Calculated properties

compound & symmetry & case & theory & formation energy with Fermi level in mid gap [eV] \\
\hline
AsSe2 & C2 & P on Se's site, site 4c at 0.03 0.28 0.93, in the growth that favours it most & r2SCAN+rVV10 with HSE06 band edges & 0.68 \\